* CaLa₂RhSr in P4/mmm, No. 123: DFT (r2SCAN) La–Rh nearest-neighbor distance 2.81 Å, Ca–Rh nearest-neighbor distance 3.01 Å, Sr–Ca nearest-neighbor distance 3.97 Å
* HoK₂Te₄Y in P2/m, No. 10: r2SCAN+rVV10 Ho–Te nearest-neighbor distance 3.08 Å, Y–Te nearest-neighbor distance 3.09 Å, K–Te nearest-neighbor distance 3.47 Å
* C₂H₅N₉O in P2₁/c, No. 14: r2SCAN+rVV10 H–O nearest-neighbor distance 0.98 Å, H–N nearest-neighbor distance 1.03 Å, nearest-neighbour N–N distance 1.29 Å, C–N nearest-neighbor distance 1.33 Å
* Nb3MoCo2 in Fmm2: DFT (r2SCAN) nearest-neighbour Co–Co distance 2.47 Å, Nb–Co nearest-neighbor distance 2.57 Å, Mo–Co nearest-neighbor distance 2.59 Å
* Ba₃NpO₉Ti₂ in P-3m1, No. 164: r2SCAN+U Ti–O nearest-neighbor distance 1.96 Å, Np–O nearest-neighbor distance 2.22 Å, Ba–O nearest-neighbor distance 2.84 Å
* K₄La₃PrSe₈ in R-3m, No. 166: r2SCAN+rVV10 Pr–Se nearest-neighbor distance 3.00 Å, La–Se nearest-neighbor distance 3.02 Å, K–Se nearest-neighbor distance 3.32 Å
* Br₂CrF₂ in Cmmm, No. 65: r2SCAN+U+rVV10 Cr–F nearest-neighbor distance 1.92 Å, Cr–Br nearest-neighbor distance 2.50 Å
* CoCrTi in Imma, No. 74: DFT (r2SCAN) nearest-neighbour Cr–Cr distance 2.30 Å, Cr–Co nearest-neighbor distance 2.40 Å, Ti–Co nearest-neighbor distance 2.74 Å
* NaPtS₃U in Cmcm, No. 63: DFT (r2SCAN) Pt–S nearest-neighbor distance 2.31 Å, U–S nearest-neighbor distance 2.67 Å, Na–S nearest-neighbor distance 3.04 Å
* Na₃Sc₂Te₆Ti in C2/m, No. 12: r2SCAN+rVV10 Ti–Te nearest-neighbor distance 2.86 Å, Sc–Te nearest-neighbor distance 2.93 Å, Na–Te nearest-neighbor distance 3.16 Å
* C₃Sb₃Ti₂Zr₄ in C2/c, No. 15: DFT (r2SCAN) Ti–C nearest-neighbor distance 2.19 Å, Zr–C nearest-neighbor distance 2.31 Å, Ti–Sb nearest-neighbor distance 2.97 Å
* Ag₃Mg₄ in I4/mmm, No. 139: DFT (r2SCAN) Mg–Ag nearest-neighbor distance 2.83 Å
* Ac₂FeO₇Sb in Imma, No. 74: r2SCAN+U Sb–O nearest-neighbor distance 2.00 Å, Fe–O nearest-neighbor distance 2.06 Å, Ac–O nearest-neighbor distance 2.33 Å
* C₈H₆F₃IO₆S in P-1, No. 2: r2SCAN+rVV10 O–I nearest-neighbor distance 1.96 Å
* B₂Co₃Ta in P6/mmm, No. 191: DFT (r2SCAN) Co–B nearest-neighbor distance 2.02 Å, Ta–B nearest-neighbor distance 2.75 Å
* Ta2ZnC in P63/mmc: DFT (r2SCAN) Ta–C nearest-neighbor distance 2.17 Å, Ta–Zn nearest-neighbor distance 2.83 Å
* Ba3Co2RuO9 in Cm: r2SCAN+U Co–O nearest-neighbor distance 1.85 Å, Ru–O nearest-neighbor distance 1.92 Å, Ba–O nearest-neighbor distance 2.80 Å
* MnRu₂Si in P4/mmm, No. 123: DFT (r2SCAN) Ru–Mn nearest-neighbor distance 2.55 Å, Ru–Si nearest-neighbor distance 2.55 Å
* Ag₄Au₂Mg in P1, No. 1: DFT (r2SCAN) Mg–Au nearest-neighbor distance 2.80 Å, nearest-neighbour Ag–Ag distance 2.84 Å, Ag–Au nearest-neighbor distance 2.86 Å, Mg–Ag nearest-neighbor distance 2.88 Å
* Cl₇Cs₃Pu in Cm, No. 8: r2SCAN+U Pu–Cl nearest-neighbor distance 2.60 Å, Cs–Cl nearest-neighbor distance 3.37 Å
* La₃MgPd₁₂ in P4/mmm, No. 123: DFT (r2SCAN) Mg–Pd nearest-neighbor distance 2.76 Å, nearest-neighbour Pd–Pd distance 2.76 Å, La–Pd nearest-neighbor distance 2.94 Å
* LaNi2GaP in P4/nmm: DFT (r2SCAN) Ni–P nearest-neighbor distance 2.26 Å, Ni–Ga nearest-neighbor distance 2.47 Å, La–Ni nearest-neighbor distance 3.08 Å
* Ca2Ti2O5Se2 in C2/m: DFT (r2SCAN) Ti–O nearest-neighbor distance 1.79 Å, nearest-neighbour Se–Se distance 2.34 Å, Ca–O nearest-neighbor distance 2.35 Å
* La6SnGe2 in Immm: DFT (r2SCAN) nearest-neighbour Ge–Ge distance 2.53 Å, La–Ge nearest-neighbor distance 3.08 Å, La–Sn nearest-neighbor distance 3.39 Å